Simulation summary

Within r²SCAN, LaLuS2F2 (space group C2/m) (remark: doubtful: the cell and its end members may not have kept one structure) is found to have an energy of mixing ΔE_mix (reference states: LaSF and LuSF, both in space group P63/mmc) of 24.88 meV per atom.